First-principles data

| crystal | case | functional | remark | result |
|---|---|---|---|---|
| CH3-functionalized a-SiO2 with 4.1 Si-CH3 sites per nm² | C atom (in a molecule with no bond to the surface; bonded to H, C and N; 1.4 Å below the adsorbate-free surface's top heavy atom) of intact adsorbed imidazole, coverage 0.69 per nm² | r2SCAN+rVV10 | one small patch, and a learned potential made the glass | bond length C-H 1.08 Å; bond length C-C 1.37 Å; bond length C-N 1.37 Å |
| bare Ru(0001) surface | C atom (in C10H10ClHf; bonded to H, 2 C and Hf, and to Ru of the surface; one of 2 alike) of reacted HfCp2Cl2 (split into C10H10ClHf (on Ru) and Cl (on Ru)), coverage 0.99 per nm² | r2SCAN+rVV10 | other products may be lower | bond length C-H 1.13 Å; shortest bond length C-C 1.42 Å; longest bond length C-C 1.43 Å; bond length C-Hf 2.56 Å; bond length C-Ru (to the surface) 2.44 Å; height above the adsorbate-free surface's top heavy atom 2.4 Å |